Computed values

## CaPtSb (space group Pnma), r2SCAN structure, axes b < a < c
r²SCAN + SOC results
average Fermi velocity: 5.46 ×10⁵ m/s

## SiMe3(NHSiMe3) adsorbed on bare Co(0001), coverage 0.68 per nm², intact
rev-vdW-DF2 results
remark: the same calculation in r2SCAN+rVV10 missed its lab check; at best metastable, as a reacted form is lower in r2SCAN+rVV10
electronic adsorption energy ΔE_ads, exothermic negative: -0.66 eV

## the aqueous cleavage of the Si-O bond of Si(OH)2-O in the ring Si(OH)2O(SiH2O) (a cluster model of strained SiO2) by HF with H3O⁺, 3 further explicit waters, etchant at 1 mol/L, its parts already together, associative path
ωB97M-V/C-PCM//B3LYP-D4 results
remark: this method missed its lab check; in ωB97M-V/SMD it lies below a neighboring minimum, so is no barrier from that side
Gibbs energy of the Si–O cleavage/H-transfer transition state TS2 at 25 °C relative to the reactants at infinite separation: -17.9 kJ mol⁻¹

## a shorted capacitor of wurtzite AlN (0001) between Ru(0001) electrodes, 8 cation planes thick, hcp Ru strained to fit the film, abrupt single-domain model
PBEsol in Quantum ESPRESSO on r²SCAN+rVV10 geometries results
remark: the same calculation in HSE06 missed its lab check; sensitive to the k-mesh
n-type Schottky barrier with polarisation pointing away from the interface: 2.50 eV
E_C − E_F at the interface that the polarisation points towards: 2.70 eV
depth of the valence-band maximum below the electrode Fermi level (P away from the interface): 1.71 eV
hole Schottky barrier height with polarization pointing toward the interface: 1.51 eV